Calculated properties

According to r2SCAN+rVV10, a C atom (in CH3Ga; bonded to 3 H and Ga) of the adsorbed product of the step O-H* + O-GaMe2* → (O)2GaMe* + CH4 (earlier: GaMe3 binds at O-H and loses Me as CH4) on β-phase Ga2O3 (010) facet with a hydroxyl layer of 5.8 terminally bound and 5.8 bridge-bonded OH per nm² (at a coverage of 0.73/nm²) (remark: the product may have lower forms) has a bond length C-H of 1.09 Å, a bond length C-Ga of 1.95 Å and a height above the adsorbate-free surface's top heavy atom of 1.7 Å.
At the r2SCAN+rVV10 level, an uncharged 180° domain wall in an NbOI2-type monolayer of NbOClI (Cl and I on alternate bridges, with the metals paired across Cl) (started between two pairs of chains, two walls per 2 cells) (remark: not checked against measurements; the wall may be at a saddle, and functionals differ widely) shows a wall energy (negative if stripes are preferred) of -0.02 meV/Å and a peak polar displacement between the walls as a share of the uniform layer's of 0.99.
At the DFT-r2SCAN level, (0001) cleavage with In replacing Ru atoms at the fracture plane in hexagonal Ru (#194) (In at the cleaved surface after relaxation, In areal density 3.95 nm⁻², i.e. 1 per 4 in-plane primitive cells, uncharged cell, interlayer spacing 2.13 Å at the cut) (remark: r2SCAN probably overstates the clean faces' magnetism) shows a work function (of the face with In) of 4.63 eV.
At the optB88-vdW//rev-vdW-DF2 level, SiH2Cl2* → SiHCl2* + H* on the Si-terminated tetragonal WSi2(112) surface with 4.8 CH3/nm² preadsorbed (1.24 nm² surface supercell) (remark: the same calculation in rev-vdW-DF2 missed its lab check on clean surfaces' barriers; the surface itself rearranges; the layer rearranges into a higher form than its reference, and a lower one may exist; the saddle is mainly another motion than the bond's breaking) shows a reverse activation barrier from the separately adsorbed products of 1.23 eV.
At the DFT-r2SCAN level, an O atom (bonded to 2 Ga and 1 Zn; 2.46 Å from the defect) at interstitial H (charge +1; as a hydroxyl; nearest metals Ga at 2.3 Å, Zn at 2.4 Å, Ga at 2.5 Å, Ga at 2.5 Å and Zn at 2.6 Å) in amorphous Ga-Zn oxide (Ga:Zn = 2:1) (remark: not checked against measurements; a learned potential made the glass; without the cell's charged background, about 0.2 eV higher per unit of positive charge; with the core hole its sign may differ) shows an initial-state O 1s binding-energy shift (relative to its element's mean in the defect-free film) of -0.47 eV and an initial-state O 1s binding-energy shift (relative to the same atom without the defect) of -0.07 eV.
According to DFT-r2SCAN, an O atom (bonded to 1 Ga and 3 Zn; 2.85 Å from the defect) at an O vacancy holding one H (charge +1; as H on metal; the missing O was bonded to 1 Ga and 3 Zn; nearest metals Ga at 1.8 Å, Zn at 2.0 Å, Zn at 2.3 Å, Zn at 3.1 Å and Ga at 3.4 Å) in amorphous Ga-Zn oxide (Ga:Zn = 1:2) (remark: not checked against measurements; a learned potential made the glass; includes a lasting rearrangement of the glass; without the cell's charged background, about 0.2 eV higher per unit of positive charge; with the core hole its sign may differ) has an initial-state O 1s binding-energy shift (relative to its element's mean in the defect-free film) of 0.33 eV and an initial-state O 1s binding-energy shift (relative to the same atom without the defect) of -0.11 eV.
At the rev-vdW-DF2 level, the Rh(100) surface with adsorbed Rh(acac)3 (acac: acetylacetonate) shows a zero-point energy change on adsorption of -0.12 eV, a net Bader charge on the adsorbate of -0.54 e, a work function change on adsorption (one adsorbate per 1.82 nm²) of -1.30 eV and a highest harmonic wavenumber of the adsorbate of 3113 cm-1.
According to G0W0@ωB97X-D3(BJ)//ωB97X-D3(BJ), gaseous MoEtCl3 (name: trichloro(ethyl)molybdenum) (remark: not checked against measurements) has a binding energy of occupied level 13 (counted from the highest, with levels of like energy grouped) of 15.2 eV, a binding energy of occupied level 14 (counted from the highest, with levels of like energy grouped) of 16.0 eV, a binding energy of occupied level 15 (counted from the highest, with levels of like energy grouped) of 20.7 eV, a binding energy of occupied level 16 (counted from the highest, with levels of like energy grouped) of 24.5 eV and a binding energy of occupied level 17 (counted from the highest, with levels of like energy grouped) of 24.7 eV.
According to binary-encounter-Bethe (BEB) theory on G0W0 levels//ωB97X-D3(BJ), gaseous ReOCl (name: chlorooxorhenium) (remark: not checked against measurements) has an electron-impact ionization rate coefficient (Maxwellian electrons, kT = 2 eV) of 4.1e-16 m³/s, an electron-impact ionization rate coefficient (Maxwellian electrons, kT = 3 eV) of 2.9e-15 m³/s, an electron-impact ionization rate coefficient (Maxwellian electrons, kT = 5 eV) of 1.7e-14 m³/s and an electron-impact ionization rate coefficient (Maxwellian electrons, kT = 10 eV) of 7.9e-14 m³/s.
At the harmonic transition-state theory on optB88-vdW//rev-vdW-DF2 level, loss of the CH3N(CH3)CH2C(CH3)O ligand from adsorbed Cu(CH3N(CH3)CH2C(CH3)O), leaving Cu* and CH3N(CH3)CH2C(CH3)O* on Al/Cu-terminated θ-CuAl2(101) (remark: the same calculation in rev-vdW-DF2 missed its lab check on barriers; the saddle has no imaginary mode on a rigid slab; the barrier may be too low, as DFT didn't follow the whole path; an earlier saddle may be higher) shows a log10 of the forward rate constant in s⁻¹ (200 °C) of 7.2, a log10 of the forward rate constant in s⁻¹ (300 °C) of 8.1, a log10 of the forward rate constant in s⁻¹ (400 °C) of 8.8 and a log10 of the backward rate constant in s⁻¹ (300 °C, per site at unit coverages) of 6.5.
According to RPBE at r2SCAN's lattice, the (C_As–v_B) defect complex in cubic BAs (#216) (charge 0, C3v symmetry, local vibrational mode: the highest of 5, 2-fold degenerate) (remark: another spin is lower in r2SCAN) has a harmonic wavenumber (64-site cell, one k-point) of 914 cm-1.
At the optB86b-vdW on r2SCAN geometries level, a Be_Si center in cubic Mo3Si (#223) (chemical potentials bounded by the elemental phases or spontaneous vacancy formation, competing compounds not considered) (remark: not checked against measurements) shows a solution energy (Mo-rich, Be from bulk Be) of -0.34 eV and a solution energy (Si-rich, Be from bulk Be) of 0.88 eV.